Q: What does r2SCAN+U give for Mn2OCl2 (Fdd2)?
A: The density ρ is 3.40 g cm⁻³.